DFT results

Within r2SCAN+U, AuCrO2 (R-3m, No. 166) is found to have an electrons per atom (filled shells, Au 5d) of 9.5, a band centre from the valence band top (filled shells, Au 5d) of -3.42 eV, an electrons per atom (filled shells, Cr 3d) of 4.1, a band centre from the valence band top (filled shells, Cr 3d) of -3.24 eV, an electrons per atom (filled shells, O 2p) of 5.0 and a band centre from the valence band top (filled shells, O 2p) of -5.10 eV.